First-principles data

Crystal, Symmetry, measured, Theory, Formation energy [eV per atom]
1T-TiSe2, P-3m1, -, LDA, -1.18
Au2Sn, P4/nmm, -, LDA, -0.11
ordered ZrIn0.5Al0.5, I-4m2, -, WC, -0.37
MgAg2SnS4, I-42m, -, r2SCAN, -0.67
HgBe3S2Te2, Cm, -, HSE06, -0.60
La4SeO3, Pm-3m, -, r2SCAN, -2.56
TlSe-type InTe, -, formation enthalpy -17.2 kcal/mol (298 K), HSE06, -0.38
BaSr3AsBiO, I4mm, -, SevenNet-l3i5 (machine-learned potential), -1.55